Calculated properties

With BEEF-vdW, we obtain for Pd4SrO8 [R-3m, no. 166] (+3% biaxial strain in the (0001) plane) (remark: doubtful: the average over energy may be far from the value at the Fermi level itself, and can even change the other way) a DOS near E_F (about ±0.4 eV) of 0.758 states/eV per atom. With vdW-DF-cx+U, we obtain for Co2Cu2TeO6 [C2/m, no. 12] a DOS near E_F (about ±0.4 eV) of 0.348 states/eV per atom, a degree of spin polarisation around E_F of -76.81 % and a maximum local spin moment of 2.572 μ_B.